DFT results

crystal & space group & system & method & remark & result \\
\hline
CuMn$_{4}$GaSe$_{8}$ & I$\bar{4}$m2 & germanium at the manganese position (Ge$_\text{Mn}$), 1 in every 8 substituted & hybrid DFT (HSE06) & - & net spin moment of the cell 27.68 μB; largest spin moment on one atom 4.152 μB \\
Zr2Ru12Si7 & P-6 & neutral Zr interstitial, 42-atom cell, from the pure elements & SOGGA & doubtful: it includes the strain energy of another functional's geometry & formation energy 2.49 eV \\
copper(II) tantalate & Imm2 & - & PBE0 & - & computed gap between filled and empty levels 3.950 eV; largest spin moment on one atom 0.756 μB \\
CuC2N3 & Cmcm & Co substituting for Cu, 1 in 8 & r2SCAN+rVV10 & - & net spin moment of the cell 2 μB; largest spin moment on one atom 1.689 μB \\
(100) HfNiSi$_{3}$ surface & Cmmm & thickness t = 5.8 Å & hybrid DFT (HSE06) & doubtful: it includes the strain energy of another functional's geometry & surface energy 1.63 J/m2 \\
(100) CoNi$_{2}$Zn surface & I4/mmm & thickness t = 7.1 Å & DFT (LDA) & - & net magnetic moment 0.60 μB/atom \\
(110) ZrWO$_{4}$ surface & I4$_{1}$/amd & thickness t = 5.2 Å & MS0 & - & density of states within about 0.2 eV of the Fermi level 0.216 states/eV per atom \\
Ti$_{2}$WCo & P4/mmm & neutral titanium-site vacancy (V$_\text{Ti}$), cell size N$_{atoms}$ = 32 & r2SCAN+rVV10 & - & density of states within about 0.4 eV of the Fermi level 0.777 states/eV per atom; spin polarisation near the Fermi level 10.94 %; largest spin moment on one atom 1.230 μB \\
ScZrPd$_{6}$ & P4/mmm & titanium at the zirconium position (Ti$_\text{Zr}$), 1 in every 4 substituted & OFR2 & - & substitution energy 0.81 eV \\
zinc tungsten oxide & P2/c & gallium at the tungsten position (Ga$_\text{W}$), 12.5% Ga doping & hybrid DFT (HSE06) & - & computed widest gap near the Fermi level 1.799 eV; computed gap between filled and empty levels 0.156 eV; net spin moment of the cell 3 μB; largest spin moment on one atom 0.837 μB \\
ordered SnS$_{0.25}$Se$_{1.75}$ & Cm & atomically thin sheet, 2 ML & SCAN & doubtful & electron affinity 5.25 eV \\
(100) ordered In$_{0.6}$Ga$_{0.4}$P surface & C2 & thickness t = 18.0 Å & HSE06@PBE & - & ionization energy 4.92 eV \\
BiGaSnTe & R3m & - & rVV10 & - & volume 35.5 Å³/atom \\
(10$\bar{1}$0) Zr$_{3}$Ti$_{3}$SiAs$_{2}$ surface & P$\bar{6}$2m & thickness t = 17.9 Å & hybrid DFT (HSE06) & doubtful: it includes the strain energy of another functional's geometry & surface energy 2.03 J/m2 \\
copper(II) niobate & - & film with its surfaces parallel to the (100) planes, film thickness ~11 Å, plane indexed on the ordered lattice & N12 & not the ground state & net magnetic moment 0.11 μB/atom \\
(10$\bar{1}$0) Ru$_{3}$CuAl$_{2}$ surface & P$\bar{3}$m1 & thickness t = 3.6 Å & HSE12s & - & density of states within about 0.2 eV of the Fermi level 0.561 states/eV per atom \\
SnSb$_{4}$Se$_{7}$ & P2$_{1}$/m & neutral selenium-site vacancy (V$_\text{Se}$) (site 7 of 7), cell size N$_{atoms}$ = 48 & hybrid DFT (HSE06) & - & computed widest gap near the Fermi level 0.674 eV; computed gap between filled and empty levels 0.674 eV \\
Fe4Co3 & I4/mmm & (001) surface, 9.8 Å film & optPBE-vdW & - & density of states within about 0.2 eV of the Fermi level 1.166 states/eV per atom; spin polarisation near the Fermi level -73.12 %; largest spin moment on one atom 2.914 μB \\
beta-CaB$_{2}$H$_{8}$ & P4$_{2}$/m & neutral interstitial lithium (Li$_\text{i}$), cell size N$_{atoms}$ = 44 & DFT (PBEsol) & - & largest shift of a host atom 0.663 Å \\
ordered Hg$_{0.375}$Zn$_{0.625}$S$_{0.75}$Se$_{0.25}$ & P3m1 & gallium at the mercury position (Ga$_\text{Hg}$) (site 3 of 3), 1 in every 9 substituted & DFT (r2SCAN) & - & substitution energy -0.36 eV \\
Ca$_{4}$MgAg$_{3}$ & P4/mmm & neutral silver-on-magnesium antisite defect (Ag$_\text{Mg}$), cell size N$_{atoms}$ = 32 & SG4 & - & density of states within about 0.4 eV of the Fermi level 0.719 states/eV per atom \\
Y$_{4}$Bi$_{3}$ & I$\bar{4}$3d & neutral bismuth self-interstitial (Bi$_\text{i}$), cell size N$_{atoms}$ = 28 & hybrid DFT (HSE06) & - & density of states within about 0.4 eV of the Fermi level 0.678 states/eV per atom \\
(001) Hf$_{2}$ZnC surface & Cmcm & thickness t = 4.5 Å & PET-MAD-S 1.6 (machine-learned potential) & - & surface energy 1.86 J/m2 \\
(10$\bar{1}$0) PdNiCu$_{2}$ surface & R$\bar{3}$m & thickness t = 5.2 Å & WC & doubtful: it includes the strain energy of another functional's geometry & surface energy 2.28 J/m2 \\